Calculated properties

crystal, symmetry, method, result
RbCaBi, P4/nmm, r2SCAN shifted to the HSE06 gap + SOC, index of refraction at 589 nm for light polarized perpendicular to the c-axis 3.37; real part of the refractive index for E ∥ c at 589 nm 3.29
Tl2Pt3SnS6, P-3m1, r2SCAN shifted to the HSE06 gap, index of refraction at 589 nm for light polarized perpendicular to the c-axis 3.55; real part of the refractive index for E ∥ c at 589 nm 3.85
MnFeF₄, "Pnc2, orthorhombic", r2SCAN+U shifted to the HSE06 gap, refractive index n along [100] at λ = 589 nm 1.55; refractive index along the b axis at 589 nm 1.54; real part of the refractive index for E ∥ c at 589 nm 1.54
CeUBr₂Cl₄, "Pm, monoclinic", r2SCAN+U shifted to the HSE06 gap, refractive index at 589 nm in a direction 7° from the a axis 1.91; refractive index at 589 nm approximately along c* 1.95; index of refraction at 589 nm for light polarized almost perpendicular to the ac-plane 1.98
Tl3SbBr6, P42/m, r2SCAN+rVV10 shifted to the HSE06 gap, index of refraction at 589 nm for light polarized perpendicular to the c-axis 2.63; real part of the refractive index for E ∥ c at 589 nm 2.57
K₅LiO₂S, "P4/mmm, tetragonal", r2SCAN+rVV10 shifted to the HSE06 gap, index of refraction at 589 nm for light polarized perpendicular to the c-axis 1.76; real part of the refractive index for E ∥ c at 589 nm 1.74
Fe₂Ti₃V(PO₄)₆, "P1, triclinic", r2SCAN+U shifted to the HSE06 gap, refractive index for 589 nm light polarised at an angle of 34° to the b-axis 1.71; refractive index at 589 nm in a direction 55° from the a axis 1.82; refractive index for 589 nm light polarised at an angle of 56° to the b-axis 1.84
AuAlS₂, "C2/c, monoclinic", r2SCAN+rVV10 shifted to the HSE06 gap, refractive index along the b axis at 589 nm 2.14; n at 589 nm along the indicatrix axis 15° from the crystallographic c axis 2.23; refractive index at 589 nm in a direction 16° from the a axis 2.49